DFT results

half-Heusler ScPtSb (F-43m) | DD-r2SCANH with spin-orbit coupling | computed band gap 0.83 eV